{"formula": "layered hexagonal Al0.67Sc0.33N doped with 16.7 cat% Y, held flat", "case": "in-plane cell vectors of the wurtzite phase's (0001) plane scaled by 0% biaxial strain, one special quasi-random Al24Sc16Y8N48 cell", "xc": "HSE06 on r²SCAN+rVV10 geometries", "remark": "this method missed its lab check", "calculated band gap (counting any defect levels) [eV]": 2.04}
{"formula": "amorphous ternary oxide containing indium and zinc in a mole ratio of 5 to 1", "case": "In atom (bonded to 5 O; 3.86 Å from the defect) at an O vacancy holding two H (charge +2; as one H on metal and a hydroxyl; the missing O was bonded to 2 In and 1 Zn; nearest metals Zn at 1.8 Å, In at 2.2 Å, In at 2.5 Å, In at 3.4 Å and In at 3.4 Å)", "xc": "HSE06 on r²SCAN geometries", "remark": "such values missed their lab check, which had only other elements; a learned potential made the glass", "quadrupole coupling C_Q of ¹¹⁵In [MHz]": 218}
{"formula": "GeSe in non-crystalline form", "case": "reaction Ge-Ge + HF → Ge-F + H-Ge of one molecule with one Ge-Ge bond, site-averaged over 3 representative bonds", "xc": "PBE0-D3(BJ) on r²SCAN+rVV10 geometries", "remark": "barely checked against measurements; a learned potential made the glass; probably about 0.2 eV too low, to judge by coupled cluster on molecules; many such bonds gave no path", "transition-state energy (relative to the free gas and the empty glass) [eV]": 1.70, "activation barrier (from the molecule's lowest state beside the bond) [eV]": 1.79}
{"formula": "amorphous Si3N4 surface bearing 4.3 F nm⁻² and 4.3 NH nm⁻²", "case": "intact adsorbed AlCl3, at a coverage of 0.86/nm²", "xc": "r²SCAN on r²SCAN+rVV10 geometries", "remark": "one small patch, and a learned potential made the glass; the surface is metastable, as it has a lower form", "shift of the vacuum level by the adsorbate (relative to the adsorbate-free surface) [eV]": 1.42}
{"formula": "N vacancy near the interface of SiO2 deposited on the polar faces of Al0.25Ga0.75N", "case": "0.7 Å into the Al0.25Ga0.75N from interface 2, the N face, (000-1), of Al0.25Ga0.75N against SiO2, at a site bonded to 1 Al + 2 Ga + 1 Si", "xc": "HSE", "remark": "one site in one model; one charge is only metastable; the defect moves or rebonds away from this site; this method missed its lab check", "transition level above valence band of Al0.25Ga0.75N (0/-1) [eV]": 3.86, "transition level below conduction band of Al0.25Ga0.75N (0/-1) [eV]": -0.14, "transition level above valence band of amorphous SiO2 (0/-1) [eV]": 4.74, "transition level below conduction band of amorphous SiO2 (0/-1) [eV]": 2.74}
{"formula": "rutile TiO2 with 1 La for Ti and 1 P for Ti in 16 formula units", "case": "lowest arrangement found, stress-free, space group P1, the ideal rutile cell's axes a ≤ b", "xc": "PBEsol on r²SCAN+rVV10 geometries", "remark": "not checked against measurements; the rutile cell is partly reconstructed; the rutile cell can't hold a distortion that may lower it", "mean Born effective charge of Ti along a [e]": 5.59, "mean Born effective charge of Ti along b [e]": 5.74, "mean Born effective charge of Ti along c [e]": 6.56, "mean Born effective charge of P along a [e]": 4.03, "mean Born effective charge of P along b [e]": 3.76, "mean Born effective charge of P along c [e]": 4.83}
{"formula": "amorphous In-Zn oxide (In:Zn = 1:5)", "case": "Zn atom (bonded to 4 O at 1.91 to 2.05 Å) (the lower in coupling of 2 such), defect-free, quenched sample 4", "xc": "r²SCAN", "remark": "such values missed their lab check; a learned potential made the glass", "quadrupole coupling C_Q of ⁶⁷Zn [MHz]": 20.0, "field-gradient asymmetry η": 0.81}
{"formula": "Co substituting for Si at the coincidence interface of tetragonal WSi2(110) with Si-terminated 3C-SiC(111)", "case": "one solute atom per 0.71 nm², matched at 4:9 surface cells, rotated by 0.2°, SiC strained by -1.7% and -2.5%", "xc": "RPBE", "remark": "not checked against measurements; an idealized interface, with no sites tried inside the SiC", "segregation energy from a substitutional site in bulk WSi2 (negative if bound) (most stable site) [eV]": -1.27}
{"formula": "Ruddlesden-Popper Sr4Ti3O10 with 2 Pb for Sr in 2 formula units", "case": "lowest arrangement found, stress-free, space group P-1", "xc": "DD-PBE0 on r²SCAN+rVV10 geometries", "remark": "not checked against measurements", "calculated band gap [eV]": 2.75}
{"formula": "a single Fe adatom at a B step (with a triangular microfacet) of Ir(111)", "xc": "RPBE", "remark": "the same calculation in r2SCAN+rVV10 missed its lab check on barriers", "hopping barrier on the upper terrace [eV]": 0.240, "hopping barrier along the step's foot [eV]": 0.521, "barrier for descending the step by a hop, from its upper edge [eV]": 0.391, "Ehrlich-Schwoebel barrier by a hop (descent saddle less terrace saddle) [eV]": 0.194, "barrier for descending the step by exchange, from its upper edge [eV]": 0.758, "Ehrlich-Schwoebel barrier by exchange (descent saddle less terrace saddle) [eV]": 0.561}
{"formula": "5-atom W cluster on the bare NiAl(110) surface", "case": "lowest-energy geometry found, no chemical reaction with the support", "xc": "RPBE", "remark": "the same calculation in r2SCAN+rVV10 missed its lab check; rests on an intact structure that is metastable against reacting with the surface", "binding energy per atom against isolated adatoms (positive if bound) [eV]": 1.82, "energy to detach one atom as an isolated adatom [eV]": 1.86, "energy per atom relative to the bulk metal [eV]": 2.11, "binding energy per atom against free atoms (positive if bound) [eV]": 5.55, "energy to split into adsorbed clusters of 3 and 2 atoms [eV]": 2.68}
{"formula": "gaseous ZnEtPh", "case": "name: ethyl(phenyl)zinc", "xc": "binary-encounter-Bethe (BEB) theory on G0W0 levels//ωB97X-D3(BJ)", "remark": "this method missed its lab check", "peak total electron-impact ionization cross section [Å²]": 23.4}
{"formula": "missing O atom near the interface of amorphous La2O3 with amorphous HfO2", "case": "d = 0.5 Å from interface 1 into a-HfO2, first shell 2 Hf / 2 La", "xc": "HISS", "remark": "one site in one model; a lower structure may be missing; the same calculation in HSE06 missed its lab check", "transition level above valence band of amorphous La2O3 (+2/+1) [eV]": 4.07}
{"formula": "Ni3Si", "sg": "Pm-3m", "case": "Ga on Si's site", "xc": "optB86b-vdW on r²SCAN geometries", "remark": "not checked against measurements", "solution energy (against bulk Ga and bulk Si) [eV]": 0.58}
{"formula": "acetic acid adsorbed on GaAs(110), with one OH on each top Ga and one H on each top As", "case": "adsorbed without dissociation, 0.74/nm²", "xc": "RPBE-D3//r²SCAN+rVV10", "remark": "not checked against measurements; the surface is metastable, as it has a lower form", "adsorption energy (negative if bound) [eV]": -0.83}
{"formula": "bixbyite indium oxide", "sg": "Ia-3", "case": "Pb_In, In(C2) site, q = +1, without phonon-carrier scattering, n_def = 1e20 cm⁻³, T = 300 K, RTA", "xc": "r²SCAN + T-matrix and Boltzmann transport", "remark": "this method missed its lab check on dopants that give free carriers; the defect's scattering is probably a little low", "phonon frequency (below which 50% of the heat is carried) [THz]": 1.5, "phonon mean free path (below which 50% of the heat is carried) [nm]": 120}
{"formula": "CH3CH2CH2CH3 adsorbed on Al-terminated Ni2Al3(10-11)", "xc": "detailed balance with unit sticking on optB88-vdW//rev-vdW-DF2", "remark": "the same calculation in rev-vdW-DF2 missed its lab check on binding energies", "log10 of the desorption rate constant in s⁻¹ (200 °C)": 10.5, "log10 of the desorption rate constant in s⁻¹ (300 °C)": 11.3, "log10 of the desorption rate constant in s⁻¹ (400 °C)": 11.7}
{"formula": "carbon", "sg": "Fd-3m", "case": "Si_C at the 30° Shockley partial, Burgers vector 1/6⟨112⟩, line along ⟨110⟩, glide plane (111), core structure: glide set, with its core atoms paired along the line, one defect per 10.1 Å of line", "xc": "HSE06 on r²SCAN geometries", "remark": "the same calculation in r2SCAN missed its lab check in Si", "binding energy to the dislocation (positive if they attract, Fermi level 0.07 eV above the valence band) [eV]": 1.78, "binding energy to the dislocation (positive if they attract, Fermi level 5.13 eV above the valence band) [eV]": 4.11}
{"formula": "amorphous ternary oxide containing gallium and zinc in a mole ratio of 5 to 1", "case": "Ga atom (bonded to 5 O; 3.93 Å from the defect) at an O vacancy (charge +2; the missing O was bonded to 3 Ga; nearest metals Ga at 1.8 Å, Ga at 2.4 Å, Ga at 2.6 Å, Ga at 2.9 Å and Ga at 3.3 Å)", "xc": "HSE06 on r²SCAN geometries", "remark": "such values missed their lab check; a learned potential made the glass; includes a lasting rearrangement of the glass", "quadrupole coupling C_Q of ⁷¹Ga [MHz]": -29.0}
{"formula": "dissociation of adsorbed CH3CH(CH3)OH into adsorbed CH3CH(CH2)OH and H on C2H5-precovered Ru(0001) (4.9 C2H5 per nm²)", "case": "surface cell area 1.02 nm²", "xc": "optB88-vdW//rev-vdW-DF2", "remark": "the same calculation in rev-vdW-DF2 missed its lab check on clean surfaces' barriers; the layer has a lower arrangement that the search missed; the search may have missed a lower arrangement of the layer; any barrier to entering the layer is left out", "energy of the transition state relative to the gas-phase reactant [eV]": 0.27}
{"formula": "solid Pd(C10H5F7NO)2 (C10H5F7NO has SMILES [O-]C(=Cc1ccccn1)C(F)(F)C(F)(F)C(F)(F)F)", "case": "P21/c phase, molecular solid, 2 formula units in each primitive cell", "xc": "rev-vdW-DF2", "remark": "this method missed its lab check on differences between like compounds; probably too high, as the crystal has no thermal expansion or disorder; a very soft mode may overstate the entropy and pressure", "sublimation entropy at 298 K and 1 bar [J/(mol K)]": 266}
{"formula": "Al7N8Sc", "sg": "Cm", "case": "Mo_i, alloy with an ordered atomic arrangement", "xc": "r²SCAN with HSE06 band edges", "remark": "a lower state may be missing; less sure for a partly filled d or f shell; the host's gap may be too narrow", "transition level above valence band (0/-1) [eV]": 5.21, "transition level below conduction band (0/-1) [eV]": 0.14}
{"formula": "amorphous phase of In-Ga-Zn-O with 3:2:1 cation stoichiometry", "case": "12 O atoms (those within 4 Å of the defect) at an O vacancy (charge +2; the missing O was bonded to 1 In, 2 Ga and 1 Zn; nearest metals In at 2.3 Å, Zn at 2.4 Å, Ga at 2.6 Å, Ga at 2.7 Å and Ga at 3.1 Å)", "xc": "r²SCAN", "remark": "not checked against measurements; a learned potential made the glass; without the cell's charged background, about 0.2 eV higher per unit of positive charge", "mean initial-state O 1s binding-energy shift (relative to the same atoms without the defect) [eV]": 0.03}
{"formula": "amorphous phase of In-Ga-Zn-O with 2:1:3 cation stoichiometry", "case": "Ga atom (bonded to 4 O; 3.34 Å from the defect) at an O vacancy holding one H (charge -1; as H on metal; the missing O was bonded to 1 In, 1 Ga and 1 Zn; nearest metals Zn at 1.7 Å, Ga at 1.7 Å, In at 2.3 Å, In at 2.8 Å and Zn at 3.2 Å)", "xc": "LAK on r²SCAN geometries", "remark": "such values missed their lab check; a learned potential made the glass; it may ionize in a larger cell; metals trap two of the electrons, and in HSE06 such forms are almost never as stable as charge +1", "quadrupole coupling C_Q of ⁷¹Ga [MHz]": 18.3}